Computed values

Calculations on SiC (silicon carbide) in F-43m (shear plane (111), shear direction [-1-12], remaining stresses zero) with DFT (r2SCAN) yield a shortest Si-C distance (among the unstrained crystal's neighbours, at the highest stress) of 1.8 Å and a longest Si-C distance (among the unstrained crystal's neighbours, at the highest stress) of 2.05 Å.

With PBEsol ΔSCF on r2SCAN+rVV10 geometries, we obtain for a C atom (in CH3In; bonded to 3 H and In) of reacted InMe3 (split into CH3In (on W) and 2 × CH3 (on W)) on clean W(110) (at a coverage of 0.88/nm²) (remark: not checked against measurements; other products may be lower; a charge-transfer final state, so the main line may lie higher) a core-level C 1s binding-energy shift (relative to C bonded to 3 H and In in gaseous InMe3, after adding the adsorbate-free surface's work function) of -0.84 eV.

With HISS, we obtain for a Si dangling bond (backed by three Si, a model of the Pb1 centre) near the interface of (001) silicon with a Si4O5N2 overlayer (1.0 Å into the Si from interface 2, total charge 0, reaction: Si• + H2O → Si-OH + H) (remark: one path at one site in one model; the bonds that change differ from those named; the released atom ends up bonded, not free; not checked against measurements) a reverse barrier of 0.56 eV.

Calculations on the reaction Si-H + NH3 → Si-NH2 + H2 of one molecule with one Si-H bond in hydrogenated amorphous silicon carbonitride (SiCN:H) with 39% H (modelled as Si36N22C28H54) (at one 1.49 Å bond picked as typical, with the attacked Si bonded to 2 H and 2 C, and the leaving H to 1 Si) with r2SCAN+rVV10 (remark: barely checked against measurements; the glass is a bond-switching model; probably about 0.2 eV too low, to judge by coupled cluster on molecules; includes a lasting rearrangement of the glass) yield a transition-state energy (relative to the free gas and the empty glass) of 1.76 eV.